{"formula": "Fe3Se4", "sg": "C2/m, No. 12", "lab value": "ordered moment 2.27 μB (monoclinic, pseudo NiAs type, powder, for Fe, 4.2 K, Fe(2) site, 4(i), neutron diffraction)", "xc": "GGA-PBEsol", "DOS within ~0.2 eV of EF [states/eV per atom]": 0.894, "electron spin polarization in an energy window around EF [%]": -20.46, "largest single-site spin moment (m_max) [μB]": 1.169}
{"formula": "Ta2Se5", "sg": "Pmmn, No. 59", "case": "-3% equibiaxial strain in (001)", "xc": "r²SCAN+D3(BJ)", "reciprocal of the direction-averaged inverse hole effective mass [m0]": 0.572, "strain energy [meV per atom]": 12.48, "average in-plane stress (tensile positive) [GPa]": -2.100}